Simulation summary

We ran rev-vdW-DF2 on Ba₂ZnAsSb (space group P2₁/m) and found that its volume is 35.7 Å³ per atom.